Mg3B2O6 in Pnnm was studied in GGA-PBEsol, where its formation enthalpy equals -2.75 eV atom⁻¹.
Within GGA-PBE, the TaNbC2(11-20) surface in R-3m (t_film = 4.7 Å) is found to have an E_vac − EF of 4.10 eV.
The (110) surface of W in Im-3m (17.9 Å film) was studied in EAM (force field), where its γ_surf equals 2.31 J m⁻². In experiments on W (bcc, Im-3m), the mean surface energy is 2.8 J/m².
Within GGA-PBEsol, ReSi in P213 is found to have a formation enthalpy of -0.35 eV atom⁻¹. Experiment gives it a formation enthalpy of -52.7 kJ/mol (cubic, 298 K, uncertainty 20.9 kJ/mol).